Simulation summary

With r2SCAN+D3(BJ), we obtain for HgB2C8P8 (P-3m1) a volume of 23.8 Å³/atom.

With HSE06 hybrid DFT, we obtain for χ-WCo3 (uniaxial [0001] strain of -3%, laterally clamped) a calculated band gap of 0.00 eV.

With HSE06 hybrid DFT, we obtain for Rb6Au4BrCl (I4/mmm) (remark: without LO-TO splitting) a top optical phonon of 105 cm-1.

Calculations on Zr2TiHfO8 (C222) with optB86b-vdW (remark: doubtful: it includes the strain energy of another functional's geometry) yield an energy of formation of -3.56 eV/atom.

Calculations on K5AuIBr3 (Cm) with GGA-PBEsol yield a mean electronic relative permittivity of 2.945 and a long-wavelength refractive index (mean over directions) of 1.716.

With MACE-MPA-0 (machine-learned potential), we obtain for TiNbAl4 (F-43m) (in the LuNbAl4 lattice) (remark: without LO-TO splitting) a top optical phonon of 377 cm-1.

Calculations on PbGe2 (Imm2) with optB88-vdW yield a volume of 30.4 Å³/atom.

With HSE06 hybrid DFT, we obtain for ZnAsP (I2_12_12_1) (remark: without LO-TO splitting) a top optical phonon of 395 cm-1.

In experiments on TiAl (γ, P4/mmm), the bulk modulus is 111 GPa. Calculations on TiAl (Pnma) with PET-OMAD-S (machine-learned potential) yield a bulk modulus of 108 GPa.

With r2SCAN meta-GGA, we obtain for ordered Co3Si0.5Ge0.5 (Fm-3m) a volume of 11.3 Å³/atom.

With MACE-MPA-0 (machine-learned potential), we obtain for BaPdSn2 (R-3m) an energy of formation of -0.68 eV/atom.

Calculations on AlGa4P4Sb (R3m) with r2SCAN0 yield a calculated smallest direct gap of 1.418 eV.